| formula | space group | system | method | remark | result |
|---|---|---|---|---|---|
| TaNbCN | P3m1 | - | MACE-MPA-0 (machine-learned potential) | - | polycrystalline shear modulus in the Voigt-Reuss-Hill approximation 107.2 GPa; E<sub>VRH</sub> 286.2 GPa; C<sub>11</sub> 481.3 GPa; C<sub>12</sub> 205.9 GPa; C<sub>13</sub> 162.2 GPa; C<sub>33</sub> 571.9 GPa |
| MgV<sub>2</sub>O<sub>6</sub> | C2/m | (110) surface plane, 12.7 Å thick layer | DFT (LDA) | - | calculated minimum vertical band gap 2.536 eV |
| ZrGeSi<sub>4</sub>N<sub>8</sub> | Pm | - | PW91 | doubtful: it includes the strain energy of another functional's geometry | E<sub>form</sub> -0.85 eV per atom |
| ordered W<sub>0.75</sub>Mo<sub>0.25</sub>S<sub>0.25</sub>Se<sub>1.75</sub> | P3m1 | - | r²SCAN+D3(BJ) | - | lattice parameter along the a axis 3.282 Å; c lattice constant 25.95 Å |
| rutile-type RuO<sub>2</sub> | - | point defect Ga<sub>Ru</sub>, 1/8 substitution | MACE-MPA-0 (machine-learned potential) | - | substitutional energy -1.20 eV |
| Pt<sub>2</sub>Cu<sub>3</sub> | R-3m | - | DFT-PBE | - | density of electronic states g(E) within roughly 0.2 eV on either side of the Fermi level 0.450 states/eV per atom |
| Pb3SiC2 | P3m1 | sheet, 2 layers | DFT (LDA) | - | density of electronic states g(E) within roughly 0.2 eV on either side of the Fermi level 0.304 states/eV per atom |
| 4H-SiC | - | (10-10) surface plane, H-terminated 8.0 Å slab | DFT-PBEsol | - | VBM depth below vacuum 4.89 eV |
| GaAl2P3 | I-4m2 | (100) surface, 7.8 Å film | PBE+D3 | - | VBM depth below vacuum 5.46 eV |
| SnSe2 | - | sheet | DFT (LDA) | - | VBM depth below vacuum 6.26 eV |
| Hf<sub>3</sub>W<sub>3</sub>C<sub>5</sub> | Cm | - | PET-OMat-S (machine-learned potential) | - | polycrystalline shear modulus in the Voigt-Reuss-Hill approximation 160.0 GPa; E<sub>VRH</sub> 389.0 GPa; ν (Hill average) 0.216 |
| TiSi | Cmmm | (100) surface plane, 10.8 Å thick layer | DFT (LDA) | doubtful | density of electronic states g(E) within roughly 0.2 eV on either side of the Fermi level 0.649 states/eV per atom |
| Ga2Al3As3Sb2 | Cm | neutral Sb vacancy (next to 4 Al), 30-atom cell | DFT-PBEsol | - | avg. 1NN radial relaxation around the defect (+ outward, − inward) -0.472 Å; largest displacement magnitude among host-lattice atoms 0.555 Å |
| M'-YTaO<sub>4</sub> | - | point defect Ta<sub>Y</sub><sup>×</sup>, cell size N<sub>atoms</sub> = 24 | DFT-PBE | doubtful | maximum spin magnetic moment on a single atom 0.501 μB |
| AuAg<sub>3</sub> | R-3m | (11-20) surface plane, 7.2 Å thick layer | DFT-PBEsol | - | vacuum work function 4.49 eV |
| ordered Sn<sub>0.25</sub>Si<sub>0.75</sub> | Cmcm | point defect Si<sub>Sn</sub><sup>×</sup>, 32-atom supercell, Si-rich conditions | DFT-r2SCAN | - | formation energy 0.30 eV |
| wurtzite MgTe | P6<sub>3</sub>mc | point defect Bi<sub>Mg</sub>, 1/18 substitution | DFT-PBE | - | net spin magnetisation per cell 0.998 μB; maximum spin magnetic moment on a single atom 0.333 μB |
| Mg2Pt3O8 | R-3m | (0001) surface, 9.7 Å film | DFT-PBE | doubtful: it includes the strain energy of another functional's geometry | surface energy γ 0.87 J/m² |
| Li<sub>5</sub>Sn<sub>2</sub> | R-3m | (0001) surface plane, 6.6 Å thick layer | DFT-PBEsol | - | density of electronic states g(E) within roughly 0.2 eV on either side of the Fermi level 0.432 states/eV per atom |
| C | R-3 | (10-11) surface plane, H-terminated 4.0 Å slab | DFT-PBEsol | - | VBM depth below vacuum 4.60 eV |
| rhombohedral Ca<sub>3</sub>SiO<sub>5</sub> | R3m | point defect As<sub>O</sub> (site 1 of 9), 1/15 substitution | DFT-PBEsol | - | net spin magnetisation per cell 1 μB; maximum spin magnetic moment on a single atom 0.243 μB |
| L10 NiZn | P4/mmm | (110) surface plane, 9.6 Å thick layer | DFT-PBE | - | vacuum work function 4.45 eV |
| HfPtS2Se2 | Pm | sheet, 1 layer | r²SCAN+D3(BJ) | doubtful | VBM depth below vacuum 6.01 eV |
| Ag2CdSn | P21/m | - | DFT-PBE | - | atomic volume 21.0 Å³ per atom |